Simulation summary

Crystal	Symmetry	System	Method	Remark	Isotropic ⁴³Ca hyperfine coupling a [MHz]	Anisotropic ⁴³Ca hyperfine constant b (A∥ = a + 2b) [MHz]
monoclinic HfO2	P2_1/c, No. 14	Ca replacing Hf (Ca_Hf), charge -1, spin 1/2, about C1 symmetry, nucleus: Ca with 7 O at 2.20 to 2.41 Å, part of the defect, 2.28 Å from the atom with the most spin	PBEsol on HSE06 geometries	this charge is never the stable one; the isotropic part lacks core polarization	1.74	-0.21